{"compound": "Mg₃ZrRh₄", "space_group": "R3̄m", "method": "r2SCAN", "Fermi-level density of states [per eV per atom]": 0.40}
{"compound": "ThRh₂", "space_group": "P6₃/mmc", "method": "r2SCAN", "Fermi-level density of states [per eV per atom]": 0.23}
{"compound": "LaCoGa₄", "space_group": "Pmma", "method": "r2SCAN", "Fermi-level density of states [per eV per atom]": 0.24}
{"compound": "Nb₈RhSi₂Sb₄", "space_group": "I4̄2m", "method": "r2SCAN", "Fermi-level density of states [per eV per atom]": 0.52}
{"compound": "CoNi₂Sn₄", "space_group": "C2/m", "method": "r2SCAN", "Fermi-level density of states [per eV per atom]": 0.50}
{"compound": "Ta₃V₃Ir₂", "space_group": "Pmm2", "method": "r2SCAN", "Fermi-level density of states [per eV per atom]": 0.47}
{"compound": "MgTi₂Al₂", "space_group": "P4/mbm", "method": "r2SCAN", "Fermi-level density of states [per eV per atom]": 0.86}
{"compound": "CaTa2Al4", "space_group": "I4/mmm", "method": "r2SCAN", "Fermi-level density of states [per eV per atom]": 0.55}
{"compound": "MoMnFe₄", "space_group": "F4̄3m", "method": "r2SCAN", "Fermi-level density of states [per eV per atom]": 0.67}
{"compound": "La₃Mn₂Sn₇", "space_group": "Cmmm", "method": "r2SCAN", "Fermi-level density of states [per eV per atom]": 0.43}
{"compound": "Y3FeSn3", "space_group": "C2/m", "method": "r2SCAN", "Fermi-level density of states [per eV per atom]": 0.45}
{"compound": "Sc₄NiRu₂Sn", "space_group": "R3̄m", "method": "r2SCAN", "Fermi-level density of states [per eV per atom]": 0.40}
{"compound": "TiV₃Ru₄", "space_group": "Pmmm", "method": "r2SCAN", "Fermi-level density of states [per eV per atom]": 0.93}
{"compound": "Tb₂Al₃Si₂", "space_group": "C2/m", "method": "r2SCAN", "Fermi-level density of states [per eV per atom]": 0.28}
{"compound": "Ag3Zn2Ga4", "space_group": "P3m1", "method": "r2SCAN", "Fermi-level density of states [per eV per atom]": 0.25}
{"compound": "Co6BP", "space_group": "C2", "method": "r2SCAN", "Fermi-level density of states [per eV per atom]": 0.58}